Computed values

HSE06 ΔSCF on r2SCAN+rVV10 geometries predicts that a surface Zn atom (bonded to 4 O, and to F of the adsorbate; 1.2 Å below the adsorbate-free surface's top heavy atom) beside intact adsorbed BF3 on hydroxylated wurtzite ZnO(0001) (5.6 bridging OH/nm²) (coverage 0.92 per nm²) (remark: its lab check passed, but had no case like this; the slab has an unscreened polarization field; the slab's own field lowers the top's lines by roughly 0.2 eV against the substrate's; a bond of the surface opens) has an E_B(Zn 2p3/2) − E_B(substrate Zn 2p3/2) of 0.55 eV.